1. B4PAsSb2 (Pmm2): PET-OMat-S (machine-learned potential) bulk modulus 116 GPa
2. SrHfCoAs$_{2}$ (I-4m2): r2SCAN density of states within about 0.2 eV of the Fermi level 0.380 states/eV per atom, spin polarisation near the Fermi level -75.13 %, largest spin moment on one atom 1.550 μB
3. Rh$_{2}$Al$_{3}$ (P-3m1): r2SCAN (remark: without LO-TO splitting) highest zone-center phonon 347 cm⁻¹
4. GaAl$_{3}$As$_{2}$Sb$_{2}$ (P3m1), [0001]–[11-20] shear strain: +2.25%: r2SCAN energy relative to the unstrained cell 1.216 meV/atom, shear stress 0.664 GPa
5. BaInFeF6 (P3m1): PBE0 lowest optical phonon at the zone centre (negative if imaginary) -26.79 cm⁻¹
6. InGaB$_{2}$N$_{4}$ (I-42m), under an applied pressure of 3 GPa: PBEsol calculated smallest direct gap 2.008 eV
7. MoWNi$_{8}$ (P4/m): PET-OMAD-S (machine-learned potential) transverse speed of sound in a polycrystal 2.935 km/s, elastic Debye temperature 436.6 K
8. BaMgZn$_{2}$Ga$_{2}$ (P-3m1): PET-OMat-S (machine-learned potential) volume 22.9 Å³ per atom
9. AlVO4 (P2/c): r2SCANh calculated smallest direct gap 2.621 eV
10. RbMgH$_{2}$F (P4/mmm), +2.25% uniaxial deformation along [110]: PBEsol volume 13.7 Å³ per atom
11. AuCd (Pnma), on the lattice of AuGa: MACE-MPA-0 (machine-learned potential) (remark: without LO-TO splitting) highest zone-center phonon 186 cm⁻¹
12. MgZnO$_{2}$ (P-4m2), under an applied pressure of 10 GPa: PBEsol on HSE06 bands+SOC electron mobility at 300 K (mean over directions) 175.8 cm²/(V s), electron mobility at 300 K (in the basal plane) 178.6 cm²/(V s), electron mobility at 300 K (along c) 170.3 cm²/(V s)
13. Ni2AlGa (P4/mmm), on the lattice of Pd2AlGa: r2SCAN calculated band gap 0.00 eV
14. VIrGe (F-43m): HSE06 calculated band gap 1.30 eV
15. KAg$_{2}$SbSe$_{4}$ (I-42m): PBEsol (remark: without LO-TO splitting) highest zone-center phonon 240 cm⁻¹
16. Hf$_{2}$PdN (R-3m): r2SCAN+rVV10 density of states within about 0.2 eV of the Fermi level 0.527 states/eV per atom, mean Fermi velocity 4.305 10⁵ m/s